Computed values

formula	symmetry	case	functional	remark	result
CaMnFeC2	Fdd2	-	r2SCAN meta-GGA	doubtful	DOS within ~0.4 eV of E_F 0.426 states/eV per atom; DOS spin polarization near E_F -21.36 %; max. atomic spin moment m_s 1.706 μ_B
Ir8Co	I4/mmm	(100) slab, 16.1 Å thick layer	GGA-PBEsol	-	net spin moment 0.10 Bohr magnetons per atom
Ru2Si	Pnma	manganese on the silicon site, 1/8 substitution	r2SCAN meta-GGA	-	lattice parameter a 5.239 Å; lattice constant b 3.995 Å; c lattice constant 7.450 Å; ⟨d⟩ from the doped site to its 10 NNs 2.540 Å; volume change per atom -0.265 %
Y5PdTe4	-	film, in (110) orientation,, thickness t ≈ 13 Å (ordered-cell indices)	GGA-PBEsol	-	DOS within ~0.2 eV of E_F 0.772 states/eV per atom
Cu2TiTe3	P21/m	-	r²SCAN+D3(BJ)	-	formation energy -0.45 eV/atom
CaZn4Si3	P4/mmm	neutral Ca interstitial, 32-atom cell	BEEF-vdW	-	DOS within ~0.4 eV of E_F 0.227 states/eV per atom
ZrPt4HgAu3	Fmm2	-	r2SCAN meta-GGA	-	mean atomic volume 17.1 A^3/atom
Cu2CdSiSSe3	Cm	-	r2SCAN meta-GGA	-	effective mass of electrons 0.14 m0
Sr8AuP5	I-4	neutral Sr vacancy (site 1 of 2), 28-atom cell	HSE06 hybrid DFT	-	computed largest spacing between adjacent energy levels near the Fermi level 0.868 eV; computed occupied-unoccupied gap 0.274 eV; net magnetic moment of the simulation cell (spin only) 2 μ_B; max. atomic spin moment m_s 0.522 μ_B
Co3Cu2Al2	R3m	(11-20) slab, 6.5 Å thick layer	r2SCAN meta-GGA	-	workfunction 4.36 eV
B2NP	P-4m2	neutral B-on-P antisite, 64-atom cell, from the pure elements	MACE-MPA-0 (machine-learned potential)	doubtful: it relaxed to a cell whose proportions differ from the given one's by over 8%	defect formation enthalpy ΔH_f 0.00 eV
K2Y2Si2SeS7	P1	-	MACE-MPA-0 (machine-learned potential)	-	Hill shear modulus 12.75 GPa; VRH Young's modulus 32.49 GPa; Γ-point frequency of the computational cell's topmost phonon branch 538.7 cm^-1; E_mix (ref. KYSiS4 and KYSiSe4, both P21) 6.567 meV/atom; ν_H 0.274; isotropic aggregate V_P 3.825 km/s
Ba5Ga2Al3Sn	P-6m2	copper on the gallium site, 1/6 substitution	HSE06 hybrid DFT	-	DOS within ~0.4 eV of E_F 0.302 states/eV per atom
Sr2MnGe2O7 melilite	-	neutral vacancy on the oxygen sublattice (site 1 of 3), relative to the pure elements, supercell of 48 atoms	GGA-PBEsol	-	defect formation enthalpy ΔH_f 3.37 eV
TlZnCl3	C2/m	(001) surface, 4.9 Å film	vdW-DF3-opt1	-	electron affinity χ 3.00 eV
TiNbMo4Ru2	R-3m	(10-10) slab, 6.4 Å thick layer	PET-OMAD-S (machine-learned potential)	-	surface energy σ 2.78 J m⁻²